First-principles data

At the PBEsol on HSE06 geometries level, interstitial Li neighboring Fe replacing Ga (Liᵢ–Fe_Ga) in GaN (q = +1, S = 5/2, approximate Cs symmetry) shows a net spin on all the Fe atoms of 3.83 electrons, a net spin on all the Ga atoms of 0.17 electrons, a net spin on all the Li atoms of 0.01 electrons and a net spin on all the N atoms of 0.98 electrons.